Calculated properties

Gd<sub>2</sub>Cu(SO<sub>4</sub>)<sub>2</sub>(TeO<sub>3</sub>)<sub>2</sub> (010) surface (P-1), top layer O, then O and GdSO<sub>2</sub>Te
functional: DFT (r2SCAN)
tensile surface stress averaged over directions: 0.0 N/m

AgHg<sub>2</sub>BS<sub>4</sub> (Pmn2<sub>1</sub>), antisite S on the Hg sublattice (SHg)
functional: r2SCAN with HSE06 band edges
remark: further charges may be stable
unpaired electrons (charge +2): 0.00
unpaired electrons (charge +1): 1
unpaired electrons (charge 0): 0.00

tetragonal pentatungsten trisilicide, dilute limit of Rh doping
functional: DFT (r2SCAN)
remark: it replaces W
heat of solution at saturation: 0.92 eV
change of volume: -0.8 Å³ per solute atom

Sc2O3 (Ia-3), Cu migration by the interstitial mechanism, bixbyite, charge +1
functional: hybrid DFT (HSE06)
migration barrier (in all three dimensions): 0.22 eV

Cr0.75Ru0.25O2 (P42/mnm), random alloy
functional: r2SCAN+U
formation energy: -1.88 eV per atom

Mg3Nb6O11 (P-3m1), (10-10) surface, ending in half a plane of O over MgO
functional: DFT (r2SCAN)
surface energy: 1.77 J/m²

GeVO4 (I41md), (110) surface, ending in 2 O over GeV, from the bulk band edges
functional: r2SCAN+U
electron affinity: 5.92 eV

gallium arsenide, In–H defect pair (In<sub>Ga</sub>–H<sub>i</sub>)
functional: hybrid DFT (HSE06)
remark: shallow levels aren't counted
highest stable charge: 1 e
lowest stable charge: -1 e

Mg<sub>2</sub>Sn<sub>2</sub>As<sub>3</sub>P (001) surface (C2), top layer half a layer of As, then Mg
functional: r2SCAN+rVV10
outer atoms move out from slab middle (As): -0.33 Å

Ti<sub>5</sub>TaC<sub>4</sub> (001) surface (C2/m), top layer half a layer of Ti, then Ti and C
functional: DFT (r2SCAN)
work function: 3.11 eV

NiNb3S6 (P6322), (0001) surface, ending in 3 S over 3 Nb
functional: DFT (r2SCAN)
work function: 6.15 eV

Sr<sub>3</sub>ScCrO<sub>6</sub> (11-20) surface (R-3c), top layer 2 Sr, then 2 O
functional: r2SCAN+U
outer atoms move out from slab middle (Sr): -0.20 Å

Cu<sub>10</sub>Te<sub>4</sub>S<sub>13</sub> (Cm), Cl substitutional on S (ClS), site 4b at 0.37 0.37 0.52, in the growth that favours it most
functional: r2SCAN with HSE06 band edges
remark: further charges may be stable
formation energy with Fermi level at valence band top (charge +1): 1.47 eV
formation energy with Fermi level at valence band top (charge 0): 0.79 eV
formation energy with Fermi level at valence band top (charge -1): 1.77 eV

Ba6Au2Al (Fmmm)
functional: r2SCAN+rVV10
exfoliation energy: 43.0 meV/Å²
exfoliation energy: 237 meV/atom
layer states at Fermi level: 0.85 per eV per atom
layer work function: 2.78 eV
layer net moment: 1.73 μB per formula unit

silicon carbide (P3m1), vanadium substitutional on Si, site 1b at 1/3 2/3 0.6
functional: r2SCAN with HSE06 band edges
unpaired electrons (charge +1): 0.00
unpaired electrons (charge 0): 1
unpaired electrons (charge -1): 2

CuNiCr<sub>2</sub>O<sub>8</sub> (100) surface (C2/m), top layer O, then O and Cr
functional: r2SCAN+U
surface energy: 0.71 J/m²